rhombohedral Sc₄NiIr₂ (R3̄m, #166) / r²SCAN / average QTAIM charge of Sc 1.52 e / average QTAIM charge of Ni -0.93 e / average QTAIM charge of Ir -2.58 e
CrNi12Si3 (P4/mmm) / r²SCAN / average QTAIM charge of Cr 0.87 e / average QTAIM charge of Ni -0.18 e / average QTAIM charge of Si 0.44 e